compound  space group  system  method  remark  result
monoclinic hafnium(IV) oxide  -  tungsten–vacancy pair moving on the hafnium sublattice, charge state -2  DFT-HSE06  The r2SCAN search in the smaller supercell gave a path whose top lies 0.2 eV above this path's highest saddle in that same cell; this method missed its lab check  migration energy along the [0 0 1] direction 3.37 eV
rutile germanium(IV) oxide  P4_2/mnm, No. 136  B_i migration, charge state +3  DFT-HSE06  -  migration energy along [0 0 1] 1.03 eV
zinc blende ZnS  -  Cl_i migration, charge state -1  DFT-r2SCAN  this method missed its lab check  Em (3D) 0.44 eV
magnesium monoxide (MgO)  -  Mn_i migration, charge state +2, unpaired electrons: 5  DFT-HSE06  -  Em (3D) 0.69 eV
wolframite-type gallium orthotantalate  P2/c, No. 13  oxygen vacancy hopping, ion charge: -2, path: the easiest  HSE06 on a learned potential's paths  -  Em 1.34 eV
ordered zinc blende Si0.5Ge0.5  F-43m, No. 216  He_i migration, charge state 0  DFT-r2SCAN  -  Em (3D) 0.72 eV
zinc blende boron nitride  F-43m, No. 216  K_i migration, charge state +1  DFT-HSE06  -  Em (3D) 1.53 eV
gallium monoarsenide (GaAs)  -  Sn_i migration, charge state +2  RPA+ on r²SCAN's orbitals  -  Em (3D) 1.18 eV
tetragonal strontium titanium trioxide  -  nitrogen–vacancy pair moving on the oxygen sublattice, charge state +1  DFT-HSE06  The test that the top is a first-order saddle didn't settle; this method missed its lab check  Em (3D) 1.45 eV
zircon-type ZrSiO4  I4_1/amd, No. 141  Mn_i migration, charge state 0, unpaired electrons: 3  DFT-HSE06  -  migration energy along [0 0 1] 0.20 eV
corundum aluminum(III) oxide  -  H_i migration, charge state +1  DFT-r2SCAN  this method missed its lab check  Em (3D) 0.88 eV
SrBi2O4  C2/m, No. 12  strontium vacancy hopping, ion charge: 2, path: the easiest  HSE06 on a learned potential's paths  -  Em 0.73 eV
GaN  -  P migration by the vacancy mechanism, wurtzite, on N's site, paired with a vacancy of N, charge +1  DFT-HSE06  this method missed its lab check  Em (3D) 4.54 eV
gallium monophosphide (GaP)  -  C_i migration, charge state 0  DFT-HSE06  -  Em (3D) 0.92 eV
wurtzite beryllium monoxide  -  H_i migration, charge state -1  RPA+ on r²SCAN's orbitals  this method missed its lab check  energy barrier for diffusion within the (0 0 1) plane 1.39 eV
monoclinic zirconium(IV) oxide  -  Ag_i migration, charge state +2, unpaired electrons: 1  RPA+ on HSE06's orbitals  this method missed its lab check  Em (3D) 2.80 eV
bixbyite yttrium sesquioxide  -  fluorine–vacancy pair moving on the oxygen sublattice, charge state +1  DFT-r2SCAN  this method missed its lab check  Em (3D) 2.02 eV
iridium (Ir)  -  germanium–vacancy pair moving on the iridium sublattice  DFT-r2SCAN  -  Em (3D) 2.17 eV; energy of the highest saddle point for an impurity jump 0.11 eV; diffusion activation energy Q 3.40 eV; single-vacancy formation energy 1.58 eV; solute–vacancy binding energy Eb (Eb > 0 for attraction) 0.35 eV
TiO2  -  Y migration by the vacancy mechanism, rutile, on Ti's site, paired with a vacancy of Ti, charge -5  RPA+ on r²SCAN's orbitals  The guest and the vacancy have formal charges of one sign, so they may repel, and be kept together only by the definition; this method missed its lab check  migration energy along the [0 0 1] direction 2.19 eV
zinc blende boron monoarsenide  -  Pt_i migration, charge state 0  RPA+ on r²SCAN's orbitals  this method missed its lab check  Em (3D) 1.01 eV
tetragonal tin(II) oxide  P4/nmm, No. 129  Na_i migration, charge state +1  DFT-r2SCAN  -  migration energy barrier Em parallel to the (0 0 1) plane 0.56 eV; upper limit of the migration energy for three-dimensional diffusion 1.32 eV
zinc telluride (ZnTe)  -  Ca_i migration, charge state +2  DFT-HSE06  this method missed its lab check  Em (3D) 1.39 eV
C  -  Al migration by the interstitial mechanism, diamond-cubic, charge +1  DFT-HSE06  -  Em (3D) 0.58 eV
magnesium tetraphosphide (MgP4)  P2_1/c, No. 14  Mg_i migration, ion charge: 2, path: the easiest  HSE06 on a learned potential's paths  -  Em 0.55 eV